Computed values

formula; space group; system; functional; electron affinity χ [eV]
monoclinic Ag2Al2SSe3; #5; (100) surface plane, slab thickness = 5.4 Å; GGA-PBEsol; 4.97
NaCuBrI; P3m1; (11-20) surface, 6.5 Å film; HSE06; 2.39
rhombohedral InSbSnS; #160; (11-20) surface plane, slab thickness = 4.8 Å; HSE06; 3.72
Ga4BP4Sb; -; slab model of the (11-20) surface, ~8 Å thick, indexed on the ordered crystal's axes, outermost P replaced by As; r²SCAN; 4.26
rhombohedral Cd4ZnS5; #160; (11-20) surface plane, slab thickness = 4.0 Å; HISS; 3.38
GeTiSe3; R-3; sheet, 2 layers; LDA; 5.28
La3ScO6; Amm2; (010) surface, 18.7 Å film; r²SCAN; 1.43
Rb2CaZn2Se4; C2/m; (010) surface, 8.2 Å film; LDA; 3.24
orthorhombic Sr2SnO4; #64; (110) surface plane, slab thickness = 13.0 Å; HSE06; 2.25
tetragonal RbMgBi; #129; (100) surface plane, slab thickness = 4.9 Å; LDA; 2.35
cubic KBaSb; #216; (110) surface plane, slab thickness = 11.5 Å; HISS; 1.97
monoclinic Cs5F4Cl; #12; (110) surface plane, slab thickness = 8.1 Å; HISS; 0.67
monoclinic YAgS2; #5; (100) surface plane, slab thickness = 13.3 Å; HSE06; 3.94
monoclinic Pb5CdSe6; #12; (010) surface plane, slab thickness = 12.8 Å; optPBE-vdW; 3.77
orthorhombic PbTe2; #58; (001) surface plane, slab thickness = 11.8 Å; rev-vdW-DF2; 4.39
tetragonal Fr5HF4; #87; (100) surface plane, slab thickness = 9.7 Å; GGA-PBEsol; 0.83